Simulation summary

Formula & Symmetry & Case & Method & Remark & Result \\
\hline
K$_{3}$Ca$_{2}$Cu$_{2}$ & P$\bar{6}$m2 & - & r2SCAN meta-GGA & - & volume per atom 43.6 Å³/atom \\
Mg$_{2}$PbP$_{2}$ & P$\bar{3}$m1 & - & r²SCAN+rVV10 & - & magnetic moment 0.00 μB/atom \\
K10Na9Cl19 & C2/m & - & HSE06 hybrid DFT & - & calculated smallest valence-to-conduction band separation at the same k-point 6.36 eV \\
KBH$_{4}$ & P6$_{3}$mc & - & HSE06 hybrid DFT & - & calculated smallest valence-to-conduction band separation at the same k-point 7.37 eV \\
LiCaCu2N2 & P-4m2 & - & r2SCAN meta-GGA & - & volume per atom 13.2 Å³/atom \\
Li3MgZrN3 & R3m & - & r2SCAN meta-GGA & without LO-TO splitting & maximum zone-center phonon frequency (no LO-TO splitting) 659 1/cm \\
YTiSi & P4/nmm & - & r2SCAN meta-GGA & - & modulus of rigidity (G) 60.8 GPa; Young's modulus of elasticity 150 GPa \\
Zn$_{4}$Ga$_{4}$Mo$_{3}$O$_{16}$ & P6$_{3}$mc & - & r2SCAN meta-GGA & - & mass density 6.22 g/cm3; E$_{hull}$ (compound itself excluded from the hull) 41 meV per atom; cohesive energy (E$_{coh}$) 4.91 eV per atom \\
Mg2Mo3O8 & P63mc & - & r2SCAN meta-GGA & - & mass density 5.42 g/cm3; E$_{hull}$ (compound itself excluded from the hull) -57 meV per atom; cohesive energy (E$_{coh}$) 5.74 eV per atom \\
BiNi$_{3}$S$_{3}$ & C2 & - & r2SCAN meta-GGA & - & current spin polarization P (majority minus minority) 0.0 %; min. plasma freq. over all directions 1.21 eV; ħω_p (largest principal component) 2.07 eV; resistivity–mean free path product 39.4 10⁻¹⁶ Ω m²; best-axis resistivity scaling figure of merit ρ$_{0}$ × λ 31.2 10⁻¹⁶ Ω m²; ρλ along the worst axis 75.3 10⁻¹⁶ Ω m² \\
Ga$_{2}$Al$_{2}$SbAs$_{3}$ & Fmm2 & - & r²SCAN+rVV10 & - & m$_{h}$* along the heaviest direction 0.57 mₑ; splitting between the top two valence bands at the VBM 0.02 eV; smallest splitting between the lowest and next conduction bands near the conduction band minimum 1.37 eV; minimum splitting between the top two valence bands near the VBM 0.00 eV; magnitude of the exchange splitting of the conduction band edge 0.00 eV; energy separation between the VBM and the opposite-spin valence band edge 0.00 eV \\
DyTaOs$_{2}$ & Fm$\bar{3}$m & - & r2SCAN meta-GGA & - & volume per atom 17.4 Å³/atom \\
ScAl$_{3}$O$_{3}$N$_{2}$ & P6$_{3}$/mmc & temperature: 300, grain: 20 & Boltzmann equation in r²SCAN & - & average lattice thermal conductivity at room temperature from the Boltzmann transport equation with r2SCAN 28.95 W/mK; smallest principal value of the lattice thermal conductivity tensor at room temperature from the Boltzmann transport equation with r²SCAN 25.48 W/mK; ratio of largest to smallest principal lattice thermal conductivity at room temperature from the phonon Boltzmann equation at the r²SCAN level 1.20; average relative linewidth ⟨Γ/ω⟩ at room temperature from the r2SCAN phonon Boltzmann equation 1.3 %; off-diagonal share of the lattice thermal conductivity at room temperature from r2SCAN Boltzmann transport 2 %; κ$_{L}$ (r2SCAN, T = 300 K, grain size 20 nm) 9.8 W/mK \\
Ag$_{6}$ZnGa & Fm$\bar{3}$m & - & PBEsol, Reuss's bound at 300 K & - & PBEsol Reuss bulk modulus K$_{R}$ at room temperature 103 GPa \\
ThPt2B2C & I4/mmm & - & r2SCAN meta-GGA & - & magnetic moment 0.00 μB/atom \\
chalcopyrite ZnSnP2 & I-42d & - & r²SCAN+rVV10 & - & volume per atom 22.4 Å³/atom \\
CaMgZr$_{2}$N$_{4}$ & P2/m & - & DD-r²SCANH with spin-orbit coupling & - & calculated bandgap 1.79 eV \\
Na$_{2}$SrGeO$_{4}$ & Cmc2$_{1}$ & - & G0W0 with spin-orbit coupling & - & calculated bandgap 6.18 eV \\
Sc2TcAu & Fm-3m & - & DFT-LDA & - & magnetic moment 0.00 μB/atom \\
tetragonal double perovskite Ba$_{2}$YTaO$_{6}$ & - & - & Boltzmann equation in r²SCAN & - & off-diagonal share of the lattice thermal conductivity at room temperature from r2SCAN Boltzmann transport 21 %; average lattice thermal conductivity at room temperature (r2SCAN) 2.1 W/mK; ratio of largest to smallest principal lattice thermal conductivity at room temperature from the phonon Boltzmann equation at the r²SCAN level 1.07; smallest principal value of the lattice thermal conductivity tensor at room temperature from the Boltzmann transport equation with r²SCAN 2.05 W/mK; average relative linewidth ⟨Γ/ω⟩ at room temperature from the r2SCAN phonon Boltzmann equation 4.3 % \\
ErTl & Pm$\bar{3}$m & - & r2SCAN meta-GGA & 4f levels left out & calculated bandgap 0.00 eV \\
GaSbO$_{4}$ & P2/c & - & a calculation of effective masses (r²SCAN on HSE06's structure, without spin-orbit coupling) & - & direction-averaged hole mass 4.10 mₑ; electron DOS mass 0.24 mₑ; minimum directional electron effective mass 0.23 mₑ; largest principal value of the conduction-band effective mass tensor 0.26 mₑ; interband spacing to the next-higher band at the electron band edge 3.87 eV; density of states effective mass of holes m$_{dh}$ 8.71 mₑ \\
ZrCd & P4/mmm & - & DFT (PBEsol) & - & volume per atom 20.6 Å³/atom \\
AgCdSb & F$\bar{4}$3m & - & anisotropic Eliashberg theory in PBEsol & - & superconducting transition temperature from anisotropic Eliashberg theory 1.2 K \\